Calculated properties

When a Si dangling bond (backed by three Si, a model of the Pb1 centre) with added O near the interface of SiO2 on (001)-oriented Si (0.7 Å into the Si from interface 2) is calculated with HISS (remark: one site in one model; the site was built around H, so may be tight; a lower structure may be missing; the passivant also bonds to other atoms; the defect moves or rebonds away from this site; not checked against measurements), the binding energy (positive if bound) relative to a free O atom (charge +1 before and after) is 6.23 eV and the binding energy (positive if bound) relative to a free O atom (Fermi level at the VBM of Si) is 6.17 eV. We ran HISS on an N vacancy with added O near the interface of SiO2 on the polar faces of GaN (1.3 Å into the GaN from interface 1, the Ga face, (0001), of GaN against SiO2) (remark: one site in one model; the defect moves or rebonds away from this site; includes a wider rearrangement of the stack; its rebonding leaves an atom further out short of a bond; not checked against measurements) and found that its binding energy (positive if bound) relative to a free O atom (Fermi level at the VBM of GaN) is 2.58 eV and its binding energy (positive if bound) relative to a free O atom (Fermi level at mid-gap of GaN) is 6.64 eV. We ran HSE06 hybrid DFT on a Si dangling bond (Si_3≡Si•) with added O near the HfO2/Si(001) interface (0.6 Å into the Si from interface 1, the upper (001) face of Si against HfO2) (remark: one site in one model; a nearby site is lower; a lower state of another sort isn't counted; the site was built around H, so may be tight; a lower structure may be missing; the passivant also bonds to other atoms; not checked against measurements) and found that its binding energy (positive if bound) relative to a free O atom (Fermi level at the VBM of Si) is 5.38 eV. When a regular C-C bond with added O near the interface of SiO2 on the polar faces of 4H-SiC (model 4) (1.1 Å into the 4H-SiC from interface 1, the Si face, (0001), of 4H-SiC against SiO2) is calculated with HSE06 hybrid DFT (remark: one site in one model; the defect moves or rebonds away from this site; not checked against measurements), the binding energy (positive if bound) relative to a free O atom (charge 0 before and after) is 4.19 eV, the binding energy (positive if bound) relative to a free O atom (Fermi level at mid-gap of 4H-SiC) is 4.19 eV and the binding energy (positive if bound) relative to a free O atom (Fermi level at the CBM of 4H-SiC) is 4.19 eV.